First-principles data

With DFT-r2SCAN, we obtain for Cd$_3$ZnHgSe$_4$Te (Cm) a ρ$_{calc}$ of 6.025 g/cc, a mean nearest-neighbor separation of 2.594 Å, an a of 22.43 Å, a unit cell dimension b of 4.344 Å, a c-axis length of 6.156 Å and a conventional unit cell angle β of 105.9 degrees.
With r2SCAN+D3(BJ), we obtain for N$_2$Se$_3$O (Cc) a ρ$_{calc}$ of 3.953 g/cc, a mean nearest-neighbor separation of 1.718 Å, an a of 8.069 Å, a unit cell dimension b of 9.480 Å, a c-axis length of 7.026 Å and a conventional unit cell angle β of 118.5 degrees.
Calculations on half-Heusler ZrPdGe with DFT-PBEsol yield a ρ$_{calc}$ of 7.937 g/cc, a mean nearest-neighbor separation of 2.638 Å, an a of 6.093 Å and an average of the 4 shortest interatomic distances from the Ge site of 2.638 Å.
With DFT-r2SCAN, we obtain for Cd3SSeTe (Imm2, no. 44) a ρ$_{calc}$ of 5.382 g/cc, a mean nearest-neighbor separation of 2.645 Å, an a of 4.394 Å, a unit cell dimension b of 4.395 Å, a c-axis length of 18.40 Å and an average of the 4 shortest interatomic distances from the Cd site of 2.683 Å.
With DFT-r2SCAN, we obtain for Sr$_2$ZnPbS$_4$ (P2/m) a ρ$_{calc}$ of 4.786 g/cc, a mean nearest-neighbor separation of 2.710 Å, an a of 6.962 Å, a unit cell dimension b of 4.231 Å, a c-axis length of 7.137 Å and a conventional unit cell angle β of 108.1 degrees.
With DFT-PBEsol, we obtain for ZrV$_5$C$_6$ (P4/mmm) a ρ$_{calc}$ of 6.112 g/cc, a mean nearest-neighbor separation of 2.039 Å, an a of 3.001 Å, a c-axis length of 12.61 Å and an average of the 6 shortest interatomic distances from the V site of 2.105 Å.
Calculations on TaNi$_2$Si$_2$ (I4/mmm) with DFT-r2SCAN yield a ρ$_{calc}$ of 9.308 g/cc, a mean nearest-neighbor separation of 2.338 Å, an a of 3.574 Å, a c-axis length of 9.905 Å and an average of the 16 shortest interatomic distances from the Ta site of 2.914 Å.
With DFT-r2SCAN, we obtain for NbNi$_6$Ge (P$\bar{6}$m2) a ρ$_{calc}$ of 9.310 g/cc, a mean nearest-neighbor separation of 2.498 Å, an a of 5.069 Å, a c-axis length of 4.150 Å and an average of the 12 shortest interatomic distances from the Ge site of 2.540 Å.
Experiment gives Al2Te3 (defect wurtzite) a density of 4.5 g/cm³. Calculations on Al$_2$Te$_3$ (P3m1) with r2SCAN+D3(BJ) yield a ρ$_{calc}$ of 4.891 g/cc, a mean nearest-neighbor separation of 2.648 Å, an a of 4.085 Å, a c-axis length of 10.26 Å and an average distance from the Te site to the atoms in its nearest-neighbour shell of 2.675 Å.
With DFT-r2SCAN, we obtain for Be$_2$Cd$_2$Se$_3$Te (Pm) a ρ$_{calc}$ of 5.226 g/cc, a mean nearest-neighbor separation of 2.407 Å, an a of 6.875 Å, a unit cell dimension b of 4.034 Å, a c-axis length of 6.959 Å and a conventional unit cell angle β of 90.11 degrees.
With DFT-r2SCAN, we obtain for CaZnW2O8 (I-4) a ρ$_{calc}$ of 6.991 g/cc, a mean nearest-neighbor separation of 1.885 Å, an a of 5.109 Å, a c-axis length of 10.94 Å, a Ca–neighbour distance averaged over the 8 closest atoms of 2.391 Å and a Zn–neighbour distance averaged over the 8 closest atoms of 2.316 Å.
Calculations on Nb$_2$Mn$_3$Sn (R$\bar{3}$m) with DFT-r2SCAN yield a ρ$_{calc}$ of 8.264 g/cc, a mean nearest-neighbor separation of 2.685 Å, an a of 5.064 Å, a c-axis length of 12.74 Å and an average of the 6 shortest interatomic distances from the Sn site of 2.578 Å.
With DFT-r2SCAN, we obtain for InSnCu$_4$ (F$\bar{4}$3m) (remark: doubtful) a ρ$_{calc}$ of 8.989 g/cc and a mean nearest-neighbor separation of 2.658 Å.
With DFT-r2SCAN, we obtain for Cr$_3$Ru (Immm) a ρ$_{calc}$ of 8.902 g/cc, a mean nearest-neighbor separation of 2.429 Å, an a of 2.867 Å, a unit cell dimension b of 4.119 Å, a c-axis length of 8.123 Å and an average of the 8 shortest interatomic distances from the Cr site of 2.486 Å.
Calculations on HfTaCu (P4/nmm) with DFT-r2SCAN yield a ρ$_{calc}$ of 13.45 g/cc, a mean nearest-neighbor separation of 2.732 Å, an a of 3.165 Å, a c-axis length of 10.43 Å and an average of the 14 shortest interatomic distances from the Ta site of 2.956 Å.
Calculations on HfZrGe (P4/nmm) with DFT-r2SCAN yield a ρ$_{calc}$ of 9.517 g/cc, a mean nearest-neighbor separation of 2.810 Å, an a of 3.958 Å, a c-axis length of 7.627 Å and an average of the 9 shortest interatomic distances from the Ge site of 2.865 Å.
Calculations on Pb2TiS3Se3 (P3m1) with r2SCAN+D3(BJ) yield a ρ$_{calc}$ of 6.056 g/cc, a mean nearest-neighbor separation of 2.644 Å, an a of 3.757 Å, a c-axis length of 17.84 Å and an average of the 6 shortest interatomic distances from the Pb site of 2.718 Å.
Calculations on Sr$_2$Au$_2$GeSi (P4mm) with DFT-r2SCAN yield a ρ$_{calc}$ of 7.521 g/cc, a mean nearest-neighbor separation of 2.836 Å, an a of 4.558 Å, a c-axis length of 7.120 Å and an average of the 4 shortest interatomic distances from the Au site of 2.677 Å.
With DFT-HSE06, we obtain for Zn6SeSTe4 (I222, no. 23) a ρ$_{calc}$ of 5.891 g/cc, a mean nearest-neighbor separation of 2.564 Å, an a of 4.256 Å, a unit cell dimension b of 7.111 Å, a c-axis length of 18.88 Å and an average distance from the Zn site to the atoms in its nearest-neighbour shell of 2.584 Å.
With r2SCAN+D3(BJ), we obtain for CaAl2S4 (R-3m) a ρ$_{calc}$ of 2.393 g/cc, a mean nearest-neighbor separation of 2.288 Å, an a of 3.769 Å, a c-axis length of 37.62 Å and an average of the 6 shortest interatomic distances from the Ca site of 2.716 Å.
Calculations on Sr$_3$CaRh$_4$Sn$_4$ (I4mm) with DFT-r2SCAN yield a ρ$_{calc}$ of 6.509 g/cc, a mean nearest-neighbor separation of 2.861 Å, an a of 6.402 Å, a c-axis length of 14.81 Å, a Sr–neighbour distance averaged over the 8 closest atoms of 3.306 Å and a Ca–neighbour distance averaged over the 8 closest atoms of 3.195 Å.
Calculations on Cs$_2$CdH$_4$ (I4/mmm) with DFT-r2SCAN yield a ρ$_{calc}$ of 4.432 g/cc, a mean nearest-neighbor separation of 2.330 Å, an a of 4.404 Å, a c-axis length of 14.77 Å and an average of the 6 shortest interatomic distances from the Cd site of 2.114 Å.
With DFT-r2SCAN, we obtain for La4AuGa (P4/mmm) a ρ$_{calc}$ of 7.692 g/cc, a mean nearest-neighbor separation of 3.236 Å, an a of 3.899 Å, a c-axis length of 11.68 Å and an average distance from the La site to the atoms in its nearest-neighbour shell of 3.391 Å.
In the lab, ZnO (zincite, P63mc) shows a density of 5.68 g/cm³ (from specific gravity). With DFT-PBEsol, we obtain for ZnO (P42/mmc) a ρ$_{calc}$ of 5.672 g/cc, a mean nearest-neighbor separation of 2.004 Å, an a of 2.982 Å, a c-axis length of 5.357 Å and an average of the 4 shortest interatomic distances from the Zn site of 2.004 Å.
With DFT-PBEsol, we obtain for TiWRu$_6$ (P4/mmm) a ρ$_{calc}$ of 12.55 g/cc, a mean nearest-neighbor separation of 2.686 Å, an a of 3.822 Å, a c-axis length of 7.594 Å and an average of the 12 shortest interatomic distances from the W site of 2.688 Å.
With DFT-HSE06, we obtain for CsRbAg2Te2 (P-3m1) a ρ$_{calc}$ of 5.199 g/cc, a mean nearest-neighbor separation of 3.160 Å, an a of 4.840 Å, a c-axis length of 10.85 Å and an average of the 12 shortest interatomic distances from the Rb site of 3.819 Å.
Calculations on Mo3WS12 (P1) with DFT-r2SCAN yield a ρ$_{calc}$ of 3.508 g/cc, a mean nearest-neighbor separation of 2.168 Å, an a of 5.790 Å, a unit cell dimension b of 5.790 Å, a c-axis length of 12.09 Å and an average distance from the S site to the atoms in its nearest-neighbour shell of 2.227 Å.
Calculations on SiTeS (I2$_1$2$_1$2$_1$) with DFT-r2SCAN yield a ρ$_{calc}$ of 3.625 g/cc, a mean nearest-neighbor separation of 2.276 Å, an a of 5.751 Å, a unit cell dimension b of 6.335 Å, a c-axis length of 9.443 Å and a S–neighbour distance averaged over the 2 closest atoms of 2.161 Å.
With DFT-r2SCAN, we obtain for Cu$_3$SbTe$_2$S$_2$ (Cmm2) a ρ$_{calc}$ of 5.579 g/cc, a mean nearest-neighbor separation of 2.392 Å, an a of 8.034 Å, a unit cell dimension b of 8.111 Å, a c-axis length of 5.770 Å and a S–neighbour distance averaged over the 4 closest atoms of 2.359 Å.
Calculations on HfCo$_2$In (Immm) with DFT-r2SCAN yield a ρ$_{calc}$ of 11.39 g/cc, a mean nearest-neighbor separation of 2.689 Å and an In–neighbour distance averaged over the 8 closest atoms of 2.690 Å.
With DFT-r2SCAN, we obtain for LaPtNi (Imma) a ρ$_{calc}$ of 11.92 g/cc, a mean nearest-neighbor separation of 2.795 Å, an a of 5.296 Å, a unit cell dimension b of 5.535 Å, a c-axis length of 7.464 Å and an average of the 6 shortest interatomic distances from the Pt site of 2.705 Å.
With DFT-r2SCAN, we obtain for TiNbNi (Fmmm) a ρ$_{calc}$ of 7.333 g/cc, a mean nearest-neighbor separation of 2.524 Å, an a of 4.905 Å, a unit cell dimension b of 8.185 Å, a c-axis length of 9.001 Å and an average of the 15 shortest interatomic distances from the Nb site of 2.962 Å.